stannite CuZn2InS4, n-type carriers / HSE06+SOC / Seebeck coefficient at 600 K (doping 1e+18 per cm³) -373 μV/K / Seebeck coefficient at 600 K (doping 1e+19 per cm³) -187 μV/K / Seebeck coefficient at 600 K (doping 1e+20 per cm³) -60 μV/K
lutetium orthosilicate in P21/c, #14, positive charge carriers (holes) / r2SCAN+SOC (remark: The holes are so heavy that they may hop rather than move in bands, which the calculation assumes) / Seebeck coefficient at 600 K (doping 1e+18 per cm³) 784 μV/K / Seebeck coefficient at 600 K (doping 1e+19 per cm³) 586 μV/K / Seebeck coefficient at 600 K (doping 1e+20 per cm³) 387 μV/K / Seebeck coefficient at 600 K (doping 1e+21 per cm³) 188 μV/K
YCrO4F in C2/m, #12, positive charge carriers (holes) / HSE06+SOC (remark: The holes are so heavy that they may hop rather than move in bands, which the calculation assumes) / Seebeck coefficient at 600 K (doping 1e+18 per cm³) 810 μV/K / Seebeck coefficient at 600 K (doping 1e+19 per cm³) 611 μV/K / Seebeck coefficient at 600 K (doping 1e+20 per cm³) 413 μV/K / Seebeck coefficient at 600 K (doping 1e+21 per cm³) 210 μV/K
RbCuPdSe5 in P21/m, electrons / r2SCAN+SOC (remark: The undoped crystal's own electrons and holes change the coefficient by 10 μV/K or more up to 10¹⁸ per cm³ at 900 K, and the second set's often at heavier doping and lower temperature too. Those values hang on the gap, and on giving electrons and holes the same relaxation time. r2SCAN usually makes a gap too narrow. HSE06 gives these bands a gap of 1.75 eV) / Seebeck coefficient at 600 K (doping 1e+18 per cm³) -654 μV/K / Seebeck coefficient at 600 K (doping 1e+19 per cm³) -456 μV/K / Seebeck coefficient at 600 K (doping 1e+20 per cm³) -262 μV/K / Seebeck coefficient at 600 K (doping 1e+21 per cm³) -103 μV/K
orthorhombic dibarium silicate in Pnma, #62, positive charge carriers (holes) / r2SCAN+SOC / Seebeck coefficient at 600 K (doping 1e+18 per cm³) 811 μV/K / Seebeck coefficient at 600 K (doping 1e+19 per cm³) 613 μV/K / Seebeck coefficient at 600 K (doping 1e+20 per cm³) 414 μV/K / Seebeck coefficient at 600 K (doping 1e+21 per cm³) 215 μV/K
silver hexafluorotitanate in P-31m, #162, n-type carriers / r2SCAN+SOC (remark: The electrons are so heavy that they may hop rather than move in bands, which the calculation assumes) / Seebeck coefficient at 600 K (doping 1e+18 per cm³) -876 μV/K / Seebeck coefficient at 600 K (doping 1e+19 per cm³) -678 μV/K / Seebeck coefficient at 600 K (doping 1e+20 per cm³) -480 μV/K / Seebeck coefficient at 600 K (doping 1e+21 per cm³) -280 μV/K
Ag2IF·H2O in P21, #4, n-type carriers / r2SCAN+SOC / Seebeck coefficient at 600 K (doping 1e+18 per cm³) -423 μV/K / Seebeck coefficient at 600 K (doping 1e+19 per cm³) -231 μV/K / Seebeck coefficient at 600 K (doping 1e+20 per cm³) -82 μV/K
Ba2Cu2HfSe5 in C2/m, electrons / HSE06+SOC / Seebeck coefficient at 600 K (doping 1e+18 per cm³) -536 μV/K / Seebeck coefficient at 600 K (doping 1e+19 per cm³) -344 μV/K / Seebeck coefficient at 600 K (doping 1e+20 per cm³) -168 μV/K / Seebeck coefficient at 600 K (doping 1e+21 per cm³) -39 μV/K
YGaO3 in P63/mmc, #194, n-type carriers / HSE06+SOC / Seebeck coefficient at 600 K (doping 1e+18 per cm³) -454 μV/K / Seebeck coefficient at 600 K (doping 1e+19 per cm³) -261 μV/K / Seebeck coefficient at 600 K (doping 1e+20 per cm³) -102 μV/K
calcium metaborate dihydrate in C2/c, #15, positive charge carriers (holes) / HSE06+SOC / Seebeck coefficient at 600 K (doping 1e+18 per cm³) 793 μV/K / Seebeck coefficient at 600 K (doping 1e+19 per cm³) 595 μV/K / Seebeck coefficient at 600 K (doping 1e+20 per cm³) 397 μV/K / Seebeck coefficient at 600 K (doping 1e+21 per cm³) 204 μV/K
HfGeTe4 in Cmc21, #36, n-type carriers / HSE06+SOC / Seebeck coefficient at 600 K (doping 1e+18 per cm³) -567 μV/K / Seebeck coefficient at 600 K (doping 1e+19 per cm³) -380 μV/K / Seebeck coefficient at 600 K (doping 1e+20 per cm³) -199 μV/K / Seebeck coefficient at 600 K (doping 1e+21 per cm³) -63 μV/K
BaBiSe2F in P4/nmm, #129, positive charge carriers (holes) / HSE06+SOC / Seebeck coefficient at 600 K (doping 1e+18 per cm³) 103 μV/K / Seebeck coefficient at 600 K (doping 1e+19 per cm³) 390 μV/K / Seebeck coefficient at 600 K (doping 1e+20 per cm³) 207 μV/K / Seebeck coefficient at 600 K (doping 1e+21 per cm³) 77 μV/K